Computed values

Q: What does r2SCAN+U give for rhombohedral VW(BO$_{3}$)$_{2}$ (R$\bar{3}$, No. 148)?
A: The cell volume per atom is 9.6 A^3/atom.

Q: What does HSE06 give for tetragonal Ba$_{3}$CdHf$_{4}$O$_{12}$ (I4/mmm, No. 139)?
A: The computed direct gap E$_{g}$^dir is 4.79 eV, the theoretical density is 8.44 g/cc and the decomposition energy (negative if stable) is 51 meV/atom.

Task: estimate the r2SCAN+U result for monoclinic CaMoF$_{6}$ (P2$_{1}$/c, No. 14) (remark: the magnetic order is undecided).
Answer: maximum local moment m$_{max}$ 1.10 Bohr magnetons, J$_{s}$ 0.17 T and magnetic energy difference ΔE = E$_{other}$ − E$_{FM}$ (lowest-energy other order) 0.0 meV per magnetic atom

Task: estimate the r2SCAN+U result for monoclinic Ca$_{2}$Fe$_{7}$O$_{12}$ (C2/m, No. 12) (remark: the magnetic order is undecided).
Answer: maximum local moment m$_{max}$ 3.98 Bohr magnetons, J$_{s}$ 0.00 T and magnetic energy difference ΔE = E$_{other}$ − E$_{FM}$ (lowest-energy other order) -32 meV per magnetic atom

Task: estimate the r2SCAN result for orthorhombic CaNiRu (Imma, No. 74).
Answer: cell volume per atom 16.5 A^3/atom

Q: What does r2SCAN+rVV10 with independent particles and HSE06's gap, where absorption reaches 1 per μm give for rhombohedral RhTe$_{6}$Cl$_{3}$ (R$\bar{3}$c, No. 167) (gap: HSE06, wavelength: 589, thickness: 500) (remark: by direct transitions alone, 0.15 eV above the indirect gap)?
A: The photon energy at which the absorption coefficient reaches 1 μm⁻¹ is 1.84 eV.

Q: What does r2SCAN+rVV10 give for orthorhombic IrSeBr (Pnma, No. 62)?
A: The theoretical density is 8.66 g/cc and the cohesion energy is 4.24 eV atom⁻¹.

Task: estimate the r2SCAN result for cubic TiNi$_{6}$Al (Fm$\bar{3}$m, No. 225).
Answer: theoretical density 7.95 g/cc, decomposition energy (negative if stable) 20 meV/atom, cohesion energy 4.96 eV atom⁻¹ and density of states at the Fermi energy 0.52 per eV per atom